DFT results

## BaGeScSi, (010) surface slab, ~8 Å thick, indexed on the ordered crystal's axes, outermost Ge replaced by Sn
revPBE results
D(E) averaged from about 0.2 eV below to about 0.2 eV above EF: 0.749 states/eV per atom

## (001) C3Nb2Ta surface in Immm, film thickness 14.3 Å
PBE results
D(E) averaged from about 0.2 eV below to about 0.2 eV above EF: 0.401 states/eV per atom

## CuLiNbZr in Pmm2
r2SCAN results
D(E) averaged from about 0.2 eV below to about 0.2 eV above EF: 0.723 states/eV per atom

## (110) D03 Fe3Ga surface, film thickness 4.0 Å
r2SCAN results
D(E) averaged from about 0.2 eV below to about 0.2 eV above EF: 0.712 states/eV per atom
spin polarisation near the Fermi level: -53.22 %
max. atomic spin moment ms: 2.849 μB

## NbSe2 in P6_3/mmc, 2D form, number of layers: 4
PBE results
D(E) averaged from about 0.2 eV below to about 0.2 eV above EF: 0.885 states/eV per atom

## (11-20) Cu2GaSr surface in R-3m, film thickness 4.2 Å
PBE+D3(BJ) results
D(E) averaged from about 0.2 eV below to about 0.2 eV above EF: 0.847 states/eV per atom

## GaAlPSb in R3m
rSCAN results
D(E) averaged from about 0.2 eV below to about 0.2 eV above EF: 0.020 states/eV per atom

## O4SbV in I-4m2
PBE results
remark: not the ground state
D(E) averaged from about 0.2 eV below to about 0.2 eV above EF: 0.328 states/eV per atom
spin polarisation near the Fermi level: 70.54 %
max. atomic spin moment ms: 1.611 μB

## (110) Si4TiZr surface in F222, film thickness 4.3 Å
LDA results
remark: doubtful
D(E) averaged from about 0.2 eV below to about 0.2 eV above EF: 0.439 states/eV per atom

## (11-20) BaPtSb surface in P-6m2, film thickness 4.5 Å
PBE results
D(E) averaged from about 0.2 eV below to about 0.2 eV above EF: 0.894 states/eV per atom

## PdSe5Ta2 in Cmcm, 2D form, number of layers: 2
optB88-vdW results
D(E) averaged from about 0.2 eV below to about 0.2 eV above EF: 0.190 states/eV per atom

## BrC2IY2 in Cm, 2D form, number of layers: 1
LDA results
D(E) averaged from about 0.2 eV below to about 0.2 eV above EF: 0.278 states/eV per atom

## (010) GeNiPtSi surface in P2_1/m, film thickness 7.0 Å
PBE results
D(E) averaged from about 0.2 eV below to about 0.2 eV above EF: 0.443 states/eV per atom

## (010) CoSiTi surface in Pnma, film thickness 5.5 Å
PBEsol results
D(E) averaged from about 0.2 eV below to about 0.2 eV above EF: 0.767 states/eV per atom

## NbO2 in P6_3/mmc, 2D form, number of layers: 3
LDA (VWN) results
D(E) averaged from about 0.2 eV below to about 0.2 eV above EF: 0.723 states/eV per atom

## (111) CaF2-type NiSi2 surface, film thickness 15.6 Å
LDA results
D(E) averaged from about 0.2 eV below to about 0.2 eV above EF: 0.321 states/eV per atom

## (001) Fe4Ni surface in I4/mmm, film thickness 7.1 Å
PBE results
remark: doubtful
D(E) averaged from about 0.2 eV below to about 0.2 eV above EF: 1.288 states/eV per atom

## CoRu, (001) surface slab, around 12 angstroms thick, outermost ruthenium swapped out for aluminum
optB88-vdW results
D(E) averaged from about 0.2 eV below to about 0.2 eV above EF: 1.367 states/eV per atom
spin polarisation near the Fermi level: -13.72 %
max. atomic spin moment ms: 1.006 μB

## YLiSi in P-62m, (10-10) surface, 18.0 Å film
PBEsol results
remark: doubtful
D(E) averaged from about 0.2 eV below to about 0.2 eV above EF: 0.100 states/eV per atom

## Mo2W in Fmmm
LDA results
D(E) averaged from about 0.2 eV below to about 0.2 eV above EF: 0.571 states/eV per atom
Fermi-surface average of vF: 7.536 10⁵ m/s

## AuCu3-type In3Sc
PW91 results
D(E) averaged from about 0.2 eV below to about 0.2 eV above EF: 0.512 states/eV per atom

## Nb2W5 in C2/m
PBE results
D(E) averaged from about 0.2 eV below to about 0.2 eV above EF: 0.420 states/eV per atom

## (11-20) C4NbZr3 surface in R-3m, film thickness 4.9 Å
r2SCAN results
D(E) averaged from about 0.2 eV below to about 0.2 eV above EF: 0.382 states/eV per atom

## (111) Pd surface in Fm-3m, film thickness 9.1 Å
PBE results
D(E) averaged from about 0.2 eV below to about 0.2 eV above EF: 2.314 states/eV per atom

## Si4TaTi in F222
r2SCAN results
D(E) averaged from about 0.2 eV below to about 0.2 eV above EF: 0.242 states/eV per atom

## BrOV in Pmmn, 2D form, number of layers: 1
PBE+D3(BJ) results
D(E) averaged from about 0.2 eV below to about 0.2 eV above EF: 0.777 states/eV per atom
spin polarisation near the Fermi level: 100 %
max. atomic spin moment ms: 1.883 μB

## CuP3Si2 in P3m1
PBE+D4 results
D(E) averaged from about 0.2 eV below to about 0.2 eV above EF: 0.345 states/eV per atom

## (110) CuPtZr2 surface in P4/mmm, film thickness 4.7 Å
PBEsol results
D(E) averaged from about 0.2 eV below to about 0.2 eV above EF: 1.467 states/eV per atom

## CoAuSi2 in Pmn21, (100) surface, 10.5 Å film
PBEsol results
D(E) averaged from about 0.2 eV below to about 0.2 eV above EF: 0.521 states/eV per atom

## CaGeSi in R3m, (11-20) surface, 5.9 Å film
r2SCAN results
D(E) averaged from about 0.2 eV below to about 0.2 eV above EF: 0.742 states/eV per atom

## Hf2Zr3C2N3 in Immm, (010) surface, 9.1 Å film
PBE results
D(E) averaged from about 0.2 eV below to about 0.2 eV above EF: 0.169 states/eV per atom

## AlAs, (11-20) surface slab, around 9 angstroms thick, outermost arsenic swapped out for nitrogen
PBE results
D(E) averaged from about 0.2 eV below to about 0.2 eV above EF: 0.518 states/eV per atom